Computed values

compound, symmetry, case, theory, remark, result
tetragonal EuAl4 (100) surface, I4/mmm, film thickness 4.3 Å, LDA, -, highest spin magnetic moment among all atomic sites 6.814 Bohr magnetons
cubic InSb7, Im-3m, -, r²SCAN, -, DOS near EF (about ±0.4 eV) 0.561 states/eV per atom
AuCd-type MoPt (100) surface, -, film thickness 11.2 Å, WC, -, DOS near EF (about ±0.2 eV) 0.966 states/eV per atom
monoclinic SnGeSe4, P2/m, -, rev-vdW-DF2, -, DOS near EF (about ±0.4 eV) 0.363 states/eV per atom
rhombohedral PbSnSeTe (11-20) surface, R3m, film thickness 8.8 Å, GGA-PBE, -, calculated energy gap 0.76 eV
delafossite PdCoO2 (11-20) surface, R-3m, film thickness 5.7 Å, GGA-PBE, -, DOS near EF (about ±0.2 eV) 0.694 states/eV per atom
2H-WSSe, -, "ultrathin sheet, 2 monolayers", GGA-PBE, doubtful, CBM depth below vacuum 3.33 eV
tetragonal TiBrCl, P4/nmm, "Ti_Br^{0} center, pure-element reservoirs, 24-atom supercell", GGA-PBEsol, doubtful: it includes the strain energy of another functional's geometry, formation enthalpy 4.46 eV